DFT results

| compound | symmetry | method | absorption cross section per unit volume of a small sphere in water from 400 to 700 nm [μm²/μm³] | absorption cross section per unit volume of a small sphere in water from 700 to 1350 nm [μm²/μm³] |
|---|---|---|---|---|
| Ca2MgPt4Sb3 | No. 115 | DFT-r2SCAN | 22 | 8.5 |